Simulation summary

At the r2SCAN level, HfB$_2$ (P6/mmm, #191) (AlB$_2$-type, uniaxial tension along [10-10], other stress components relaxed) shows a bond length d of the most stretched B–B pair at a tensile strain of 11.3% of 2.173 Å, a bond length d of the most stretched B–B pair at a tensile strain of 12.5% of 2.232 Å, a bond length d of the most stretched B–B pair at a tensile strain of 13.8% of 2.292 Å and a bond length d of the most stretched B–B pair at a tensile strain of 15% of 2.352 Å.